{"formula": "tetragonal Cd₄Ge₃SiP₈", "sg": "#81", "xc": "r2SCAN", "shallow-acceptor binding energy (hydrogenic effective-mass model) [meV]": 25.5, "orbit radius of an acceptor-bound hole in the hydrogenic model [Å]": 21.4, "hydrogenic donor binding energy [meV]": 11.9, "effective donor Bohr radius aD [Å]": 46.8, "effective static dielectric constant seen by a point charge": 12.9}
{"formula": "triclinic Ge₂W₈Se₁₃S₁₆", "sg": "#2", "case": "neutral vacancy on the tungsten sublattice, W-rich", "xc": "r2SCAN+rVV10", "defect formation enthalpy ΔHf [eV]": 6.71}